DFT results

Compound  Space group  System  Functional  Electron work function [eV]
Li₂Mg₂Ag₅(1-11) surface  No. 2  -  r²SCAN  3.53
RbGa₇(0001) surface  No. 166  -  r²SCAN  2.73
TiTaSe₄(001) surface  No. 10  -  r²SCAN+rVV10  5.10
LaMgNi₂(210) surface  No. 62  spin-restricted  r²SCAN  3.36
TaRu₂(100) surface  No. 62  -  r²SCAN  4.18
Li₂AgSn₂(116) surface  No. 141  -  r²SCAN+rVV10  4.14
Sr2Sb  R-3m  (0001) surface  r²SCAN+rVV10  2.64
Mn₂Ni₅Ge(201) surface  No. 55  -  r²SCAN  4.76
YNiGe(101) surface  No. 62  spin-restricted  r²SCAN  2.97
Mo₃N₂(010) surface  No. 71  -  r²SCAN  4.48
Sc₃Ir₄Zn(103) surface  No. 123  -  LDA  4.44
Ta₂ReTc(211) surface  No. 225  -  r²SCAN  4.01
Fe2Co5Ge  Pbam  (110) surface  r²SCAN  4.46
MgSb₂(101) surface  No. 71  -  r²SCAN+rVV10  3.98
TaIrSi  Pnma  (210) surface  r²SCAN+rVV10  4.81
B35 CoSn(10-10) surface  -  -  r²SCAN  4.32
Ca2La3Ge3  P63/mcm  (0001) surface  r²SCAN  2.32
LuZrCN  P4/mmm  (110) surface  r²SCAN  3.46
Zr₅Hg₃(112) surface  No. 140  -  r²SCAN  3.69
PdBi  P63/mmc  (11-20) surface  r²SCAN  4.38
Pd4GeSb  Pnma  (012) surface  RPBE  4.36
Ni3Ir2  R-3m  (01-12) surface  r²SCAN  5.01
Ca3Pd4Si4  Immm  (011) surface  r²SCAN  2.84
BaIn  Pm-3m  (211) surface  r²SCAN  2.81